B19 AuCd in #51
functional: r²SCAN with spin–orbit coupling
remark: not checked against measurements
square of the intraband plasma energy along the a axis: 81.1 eV²
squared Drude plasma frequency (ħω_p)² along b: 75.1 eV²
cc component of the squared intraband plasma frequency, (ħω_p,cc)²: 71.9 eV²

Ti₂PbC MAX phase
functional: GGA-PBEsol
remark: not checked against measurements
square of the intraband plasma energy along the a axis: 25.0 eV²
cc component of the squared intraband plasma frequency, (ħω_p,cc)²: 7.63 eV²

V3B4 in Immm
functional: GGA-PBEsol
remark: not checked against measurements
square of the intraband plasma energy along the a axis: 28.1 eV²
squared Drude plasma frequency (ħω_p)² along b: 23.1 eV²
cc component of the squared intraband plasma frequency, (ħω_p,cc)²: 24.4 eV²

LiPt₇ in #225
functional: r²SCAN with spin–orbit coupling
remark: not checked against measurements
squared intraband plasma frequency in energy units, ħ²ω_p²: 35.8 eV²

delta-Ni₂Al₃
functional: GGA-PBEsol
remark: not checked against measurements
square of the intraband plasma energy along the a axis: 33.0 eV²
cc component of the squared intraband plasma frequency, (ħω_p,cc)²: 20.5 eV²

C15 ZrMo₂ in #227
functional: GGA-PBEsol
remark: not checked against measurements
squared intraband plasma frequency in energy units, ħ²ω_p²: 26.3 eV²

CrB-type NbB in #63
functional: r²SCAN with spin–orbit coupling
remark: not checked against measurements
square of the intraband plasma energy along the a axis: 17.2 eV²
squared Drude plasma frequency (ħω_p)² along b: 25.9 eV²
cc component of the squared intraband plasma frequency, (ħω_p,cc)²: 26.8 eV²

β-MgPd3 in Pm-3m
functional: r²SCAN with spin–orbit coupling
remark: not checked against measurements
squared intraband plasma frequency in energy units, ħ²ω_p²: 34.1 eV²

YPd in #63
functional: r²SCAN
remark: not checked against measurements
square of the intraband plasma energy along the a axis: 22.6 eV²
squared Drude plasma frequency (ħω_p)² along b: 13.1 eV²
cc component of the squared intraband plasma frequency, (ħω_p,cc)²: 32.6 eV²

face-centered cubic Pb
functional: RPBE
remark: not checked against measurements; the lattice has imaginary phonons at 295 K in one or more functionals
squared intraband plasma frequency in energy units, ħ²ω_p²: 75.1 eV²

Ca₂MgPd₂ in #71
functional: RPBE
remark: not checked against measurements
square of the intraband plasma energy along the a axis: 27.3 eV²
squared Drude plasma frequency (ħω_p)² along b: 25.3 eV²
cc component of the squared intraband plasma frequency, (ħω_p,cc)²: 19.6 eV²

LiIrIn₂ in #225
functional: GGA-PBEsol
remark: not checked against measurements
squared intraband plasma frequency in energy units, ħ²ω_p²: 48.1 eV²

beta-ZrSi in #63
functional: r²SCAN with spin–orbit coupling
remark: not checked against measurements
square of the intraband plasma energy along the a axis: 11.1 eV²
squared Drude plasma frequency (ħω_p)² along b: 12.5 eV²
cc component of the squared intraband plasma frequency, (ħω_p,cc)²: 15.5 eV²

Al5Mo in R-3c
functional: r²SCAN
remark: not checked against measurements
square of the intraband plasma energy along the a axis: 15.0 eV²
cc component of the squared intraband plasma frequency, (ħω_p,cc)²: 17.3 eV²

LiAg₂Ge in #225
functional: GGA-PBEsol
remark: not checked against measurements
squared intraband plasma frequency in energy units, ħ²ω_p²: 44.0 eV²

L10 MgIn
functional: GGA-PBEsol
remark: not checked against measurements
square of the intraband plasma energy along the a axis: 97.9 eV²
cc component of the squared intraband plasma frequency, (ħω_p,cc)²: 83.2 eV²

WAlB in #63
functional: r²SCAN
remark: not checked against measurements
square of the intraband plasma energy along the a axis: 20.3 eV²
squared Drude plasma frequency (ħω_p)² along b: 4.76 eV²
cc component of the squared intraband plasma frequency, (ħω_p,cc)²: 11.6 eV²

MnP-type RhSi
functional: GGA-PBEsol
remark: not checked against measurements
square of the intraband plasma energy along the a axis: 1.35 eV²
squared Drude plasma frequency (ħω_p)² along b: 10.2 eV²
cc component of the squared intraband plasma frequency, (ħω_p,cc)²: 5.31 eV²

B20 CoSi
functional: GGA-PBEsol
remark: not checked against measurements
squared intraband plasma frequency in energy units, ħ²ω_p²: 0.711 eV²

MgCu2 in Fd-3m
functional: RPBE
remark: not checked against measurements
squared intraband plasma frequency in energy units, ħ²ω_p²: 54.4 eV²

MnP-type NiSi
functional: r²SCAN
remark: not checked against measurements
square of the intraband plasma energy along the a axis: 33.3 eV²
squared Drude plasma frequency (ħω_p)² along b: 30.4 eV²
cc component of the squared intraband plasma frequency, (ħω_p,cc)²: 24.7 eV²

Li₂AuGa in #216
functional: r²SCAN with spin–orbit coupling
remark: not checked against measurements
squared intraband plasma frequency in energy units, ħ²ω_p²: 58.9 eV²

Li5Ni3N3 in P-62m
functional: GGA-PBEsol
remark: not checked against measurements
square of the intraband plasma energy along the a axis: 1.68 eV²
cc component of the squared intraband plasma frequency, (ħω_p,cc)²: 72.3 eV²

CaNiN in #131
functional: GGA-PBEsol
remark: not checked against measurements
square of the intraband plasma energy along the a axis: 23.5 eV²
cc component of the squared intraband plasma frequency, (ħω_p,cc)²: 0.892 eV²

LiIr in #187
functional: RPBE
remark: not checked against measurements
square of the intraband plasma energy along the a axis: 70.4 eV²
cc component of the squared intraband plasma frequency, (ħω_p,cc)²: 0.246 eV²

Au2InGa2 in P63/mmc
functional: RPBE
remark: not checked against measurements
square of the intraband plasma energy along the a axis: 44.0 eV²
cc component of the squared intraband plasma frequency, (ħω_p,cc)²: 26.1 eV²

Ca₂Pd₃Ge in #166
functional: r²SCAN with spin–orbit coupling
remark: not checked against measurements
square of the intraband plasma energy along the a axis: 11.8 eV²
cc component of the squared intraband plasma frequency, (ħω_p,cc)²: 27.3 eV²

Cu₂Al₃ in #164
functional: r²SCAN
remark: not checked against measurements
square of the intraband plasma energy along the a axis: 40.9 eV²
cc component of the squared intraband plasma frequency, (ħω_p,cc)²: 33.8 eV²

SrAg₂Ge₂ in #139
functional: r²SCAN with spin–orbit coupling
remark: not checked against measurements
square of the intraband plasma energy along the a axis: 23.4 eV²
cc component of the squared intraband plasma frequency, (ħω_p,cc)²: 36.6 eV²

YNi₂Ge₂ in #139
functional: r²SCAN
remark: not checked against measurements
square of the intraband plasma energy along the a axis: 19.6 eV²
cc component of the squared intraband plasma frequency, (ħω_p,cc)²: 32.0 eV²

YCo₂B₂ in #139
functional: r²SCAN
remark: not checked against measurements
square of the intraband plasma energy along the a axis: 15.3 eV²
cc component of the squared intraband plasma frequency, (ħω_p,cc)²: 25.9 eV²

PtCd in P4/mmm
functional: RPBE
remark: not checked against measurements
square of the intraband plasma energy along the a axis: 39.7 eV²
cc component of the squared intraband plasma frequency, (ħω_p,cc)²: 59.6 eV²